The complex formed by N substituting for P and O substituting for P in 3C-gallium phosphide (charge +1, Cs symmetry) was studied in PBEsol at r2SCAN's lattice, where its bond length N-Ga (the shortest at the defect, 64-site cell, one k-point) equals 1.960 Å and its mean distance from O to 3 Ga neighbours (for the defect's O, 64-site cell, one k-point) equals 2.014 Å.